{"formula": "hexagonal yttrium indium nitride Y3InN2", "sg": "P6_3/mmc, No. 194", "xc": "r2SCAN", "volume per atom [Å^3/atom]": 18.9}